Crystal	Symmetry	System	Method	Remark	Result
GaAg2Ca3	P4/mmm	-2% biaxial strain in the (100) plane	GGA-PBEsol	-	cell volume per atom 23.4 Å³/atom
GdCoGa2	Cmmm	-	optPBE-vdW	doubtful: it includes the strain energy of another functional's geometry	formation energy per atom -0.52 eV per atom
MnSc2Mg2	I4/mmm	-	GGA-PBEsol	-	formation energy per atom -0.03 eV per atom
ReTa3S6Se2	Imm2	-3% biaxial strain in the (010) plane	r²SCAN+D3(BJ)	-	computed energy gap 0.00 eV
SrAsP2	P-1	-	GGA-PBEsol	doubtful: the gap is so narrow that the bands may be inverted	directionally averaged hole effective mass (harmonic mean) 0.363 m_e
Zn3HgS3Te	R3m	+1.6% biaxial strain in the (0001) plane, other dimensions held	r²SCAN	-	computed energy gap 0.00 eV
Al4Te2SeS	R3m	-	HSE06+D3(BJ)	without LO-TO splitting	highest-frequency Γ mode without LO–TO splitting 470 cm-1
Ga5AlN3As3	P3m1	+2.4% biaxial strain in the (0001) plane	HSE	-	computed energy gap 0.00 eV